Calculated properties

IrAl (CsCl prototype), Σ3 (111)[1$\bar{1}$0] symmetric tilt grain boundary, Ti on Al site, substituting on the most compressed Al site, one solute atom per 0.62 nm² / DFT-r2SCAN (remark: not checked against measurements) / E$_{seg}$ vs. substitutional solute in bulk IrAl (E$_{seg}$ < 0: segregation favored): -0.53 eV